Computed values

Task: estimate the rev-vdW-DF2 with HSE06 band edges result for an interstitial As atom in rutile TiO2 (#136) (using elemental reference phases for the atomic chemical potentials) (remark: a lower state may be missing; an unsure finite-size correction; not checked against measurements).
Answer: defect formation energy with E_F halfway between the VBM and CBM -0.59 eV and thermodynamically stable charge state at E_F = E_VBM + E_g/2 5 e

Q: What does optB88-vdW//rev-vdW-DF2 give for cyclo[C(C)CCHCHCHCH]* → CCHCHCHCHCC* on Mo(110) (remark: the same calculation in rev-vdW-DF2 missed its lab check)?
A: The E_TS − E_IS, with the adsorbed reactant as initial state is 0.97 eV.

Task: estimate the harmonic transition-state theory on optB88-vdW//rev-vdW-DF2 result for the dissociation of Al(N(CH3)2)3I* into Al(N(CH3)2)3* and I* on Al-terminated γ-TiAl(110) (remark: the same calculation in rev-vdW-DF2 missed its lab check on barriers).
Answer: log₁₀ of the forward rate constant k_f (s⁻¹) at 200 °C 4.8, log₁₀ of the forward rate constant k_f (s⁻¹) at 300 °C 6.3, log₁₀ of the forward rate constant k_f (s⁻¹) at 400 °C 7.4 and log10 of the backward rate constant in site⁻¹ s⁻¹ at 300 °C and unit coverages 4.0

Q: What does HSE06 ΔSCF on r²SCAN+rVV10 geometries give for a C atom (bonded to 2 H and C, and to Zn of the surface) of intact adsorbed GaEt3 on bare a-InGaZnO4 surface (θ = 0.86 nm⁻²) (remark: its lab check passed, but had no case like this; one small patch, and a learned potential made the glass; partly dissociated, with a bond stretched by over 18%; at best metastable, as a reacted form is lower)?
A: The C 1s binding energy (referenced to the vacuum level of the adsorbate-free surface, calibrated to one measured line) is 290.05 eV.

Task: estimate the DFT-LDA result for tetragonal (P42/nmc) Hf0.5Zr0.5O2 with Te on 3.12% of the cation sites (stress-free, one quasi-random Zr16Hf15TeO64 cell) (remark: the same calculation in r2SCAN+rVV10 missed its lab check).
Answer: energy relative to the polar orthorhombic Pca2_1 phase 45.4 meV per formula unit

Q: What does ωB97M-V//r²SCAN+rVV10 give for an inhibitor layer of ethanol (bound by EtOH + OH* → C2H5O* + H2O) on amorphous WO3 with an OH density of 4.1 nm⁻², as a model of native W oxide (1.46 nm² surface unit cell) (remark: r2SCAN+rVV10 missed its lab check on layers' densities and losses; one patch of a glass that a learned potential made; this layer may not form)?
A: The mean reaction energy of the molecules added between 0 and 0.7 per nm² is -0.39 eV, the mean reaction energy of the molecules added between 0.7 and 1.4 per nm² is -0.38 eV, the mean reaction energy of the molecules added between 1.4 and 2 per nm² is -0.26 eV and the mean reaction energy of the molecules added between 2 and 2.7 per nm² is -0.17 eV.

Q: What does r²SCAN+rVV10 give for a Ta monomer on the bare TiN(111) surface with Ti termination (remark: this method missed its lab check on barriers; the program warned about an electronic state; the slab's magnetism may be an artefact)?
A: The hopping diffusion barrier E_hop along the lowest-barrier direction is 0.258 eV.

Q: What does DFT (PBEsol) give for tetragonal (P42/nmc) Hf0.5Zr0.5O2 with Al on 6.25% of the cation sites, compensating vacancies on 1.56% of the O sites and uncompensated vacancies on 3.12% of the O sites (stress-free, one quasi-random Hf15Zr15Al2O61 cell) (remark: the same calculation in r2SCAN+rVV10 missed its lab check; the cell is held, and may deform if free; functionals disagree widely)?
A: The mean static relative permittivity at constant strain is 79.3, the minimum principal value of the static relative permittivity tensor at fixed strain is 20.2, the intermediate principal clamped static permittivity ε^S is 67.8 and the highest principal static relative permittivity at constant strain is 150.0.

Q: What does transition-state theory on HSE06-D3(BJ)//r²SCAN+rVV10 give for the reaction GeH4(g) → GeH3* + H* (dissociative adsorption) at the two atoms of one dimer (bare Si and bare Si) on clean Si(001)-(2×1) surface, ε_xx = ε_yy = +1.5% (surface cell area 2.44 nm²) (remark: r2SCAN+rVV10 missed its lab check on barriers)?
A: The decadic logarithm of the rate per available site in 1/s, from the gas phase over the barrier, at 1 Torr and 400 °C is 4.1, the decadic logarithm of the rate per available site in 1/s, from the gas phase over the barrier, at 1 Torr and 600 °C is 3.9, the decadic logarithm of the rate per available site in 1/s, from the gas phase over the barrier, at 1 Torr and 800 °C is 3.8, the decadic logarithm of the rate per available site in 1/s, from the gas phase over the barrier, at 1 Torr and 1000 °C is 3.7, the log10 of the surface reaction rate constant in s⁻¹, starting from the adsorbed state, at 400 °C is 9.7 and the log10 of the surface reaction rate constant in s⁻¹, starting from the adsorbed state, at 600 °C is 10.3.

Task: estimate the r2SCAN meta-GGA result for fcc Cu Σ9 (221)[1-10] symmetrical tilt grain boundary with In impurity (Cu substitutional site, 0.5 Å off the boundary plane, 1 solute/0.77 nm²) (remark: this method missed its lab check).
Answer: segregation energy relative to a substitutional site in bulk Cu (negative = favorable segregation) -0.12 eV

Q: What does PBEsol ΔSCF on r²SCAN geometries give for a complex of a Sn dopant on a Ga site and a N dopant on an O site in β-Ga2O3 (#12) (charge 0, on the O site with 4 Ga at 1.87 to 2.07 Å and the Ga site with 6 O at 1.94 to 2.07 Å, atom: Sn with 5 O at 2.04 to 2.14 Å and 1 N at 2.06 Å, part of the defect) (remark: such values missed their lab check, which had only other elements)?
A: The Sn 3d binding energy minus that of tin substituting for gallium in charge state +1 is -0.80 eV.

Task: estimate the harmonic transition-state theory on rev-vdW-DF2 result for the H-transfer step from adsorbed RuH(PF2)2(PF3)2 to the Ru(0001) surface, RuH(PF2)2(PF3)2* → Ru(PF2)2(PF3)2* + H* (remark: this method missed its lab check on barriers).
Answer: log10 of the backward rate constant in site⁻¹ s⁻¹ at 300 °C and unit coverages 10.9

Q: What does r²SCAN + T-matrix and Boltzmann transport give for a vacancy on the O sublattice of baddeleyite-type HfO2 (threefold O site, neutral, 1e20 defects/cm³, axes a < b < c) (remark: this method missed its lab check; the host's anharmonic force constants fit less well than usual; a lower structure may have been missed; this charge state may not be the stable one)?
A: The lattice contribution to the thermal conductivity parallel to a at 300 K is 11.8 W/(m K), the phonon thermal conductivity in the b direction at 300 K is 12.6 W/(m K) and the lattice thermal conductivity perpendicular to the ab plane at 300 K is 10.0 W/(m K).

Q: What does B2GP-PLYP-D3(BJ)//ωB97X-D3(BJ) give for the gas-phase ion-pair formation e⁻ + GaMe(iBu) → GaMe⁺ + iBu⁻ + e⁻ (remark: not checked against measurements)?
A: The thermochemical onset at 0 K is 9.07 eV.

Q: What does RPBE//r²SCAN+rVV10 give for the reaction Hf(TMEDA)* + 4 F* → Hf vacancy + HfF4(TMEDA)(g) (TMEDA = tetramethylethylenediamine) at a top Hf atom (originally bonded to 6 F) on a-HfF4 (surface unit cell of 1.39 nm²) (remark: not checked against measurements; one site of one small amorphous model)?
A: The desorption energy of the etching product is -0.20 eV.

Q: What does r²SCAN+rVV10 give for the reaction P-O + H2 → P-H + H-O of one molecule with one P-O bond in phosphosilicate glass with one P to eight Si (modelled as Si32P4O74) (at one 1.57 Å bond picked as typical, with the attacked P bonded to 4 O, and the leaving O to 1 P and 1 Si at an angle of 153° to the bond) (remark: this method missed its lab check on reaction energies; the glass is a bond-switching model)?
A: The reaction free energy (25 °C, 1 bar of each gas) is 0.99 eV, the reaction free energy (400 °C, 1 bar of each gas) is 1.48 eV and the reaction free energy (900 °C, 1 bar of each gas) is 2.15 eV.